Simulation summary

Cs4SeS4 (space group P-43m), +1.5% biaxial strain in the (111) plane by DFT (PBEsol) → strain energy 0.963 meV atom⁻¹, mean in-plane stress σ_∥ (positive = tensile) 0.295 GPa